{"formula": "GaAlLa₂O₆", "sg": "R-3, rhombohedral", "xc": "PBE0", "remark": "doubtful: it includes the strain energy of another functional's geometry", "energy of mixing from LaAlO3 and LaGaO3 in the R-3c structure [meV/atom]": 3.604}